Calculated properties

[PET-OMAD-S (machine-learned potential)] Ag2InN2I in I-4m2, (100) surface, 4.3 Å film: E_surf = 0.62 J/m²
[GGA-PBE] tetragonal HfZrTi2N4 in I4/mmm, no. 139, (100) face, thickness t = 11.0 Å (remark: doubtful: it includes the strain energy of another functional's geometry): E_surf = 1.29 J/m²
[MACE-MPA-0 (machine-learned potential)] rhombohedral YAlO3 in R-3c, no. 167, (11-20) face, thickness t = 10.6 Å: E_surf = 1.18 J/m²
[MACE-MPA-0 (machine-learned potential)] cubic Ru2P in Fm-3m, no. 225, (111) face, thickness t = 6.3 Å: E_surf = 1.65 J/m²
[GGA-PBEsol] trigonal Al2PSb in P3m1, no. 156, (11-20) face, thickness t = 6.1 Å: E_surf = 0.64 J/m²
[PET-OMat-S+D3(BJ) (machine-learned potential)] chalcopyrite MgSnAs2, (110) face, thickness t = 8.7 Å: E_surf = 0.73 J/m²
[PET-MAD-S 1.6 (machine-learned potential)] B1 HfC, (110) face, thickness t = 8.1 Å: E_surf = 3.82 J/m²; vs measured: HfC (phase not stated): mean surface energy 1.825 J/m² (1773 K, multiphase equilibrium)
[PET-OMat-S (machine-learned potential)] tetragonal TiPdZn2 in P4/mmm, no. 123, (110) face, thickness t = 8.5 Å: E_surf = 1.25 J/m²
[MACE-MPA-0 (machine-learned potential)] B2 RuAl in Pm-3m, (110) surface, 6.3 Å film: E_surf = 2.27 J/m²
[GGA-PBE] rhombohedral BiSb in R3m, no. 160, (11-20) face, thickness t = 13.3 Å (remark: doubtful: it includes the strain energy of another functional's geometry): E_surf = 0.31 J/m²
[PET-OMat-S (machine-learned potential)] monoclinic GeSiN2O in Cm, no. 8, (010) face, thickness t = 7.5 Å: E_surf = 1.83 J/m²
[GGA-PBE] hexagonal LaAgO2 in P6_3/mmc, no. 194, (11-20) face, thickness t = 9.6 Å: E_surf = 0.65 J/m²